Si dangling bond (backed by two O and one Si) with P in place of the Si near the interface of SiO2 on Si0.75Ge0.25(110) strained to Si, 1.4 angstroms inside the SiO₂ (amorphous) from interface 1 by HISS (remark: one site in one model; shallow levels aren't counted) → q (E_VBM ≤ E_F ≤ E_CBM, Si₀.₇₅Ge₀.₂₅) 0.00 e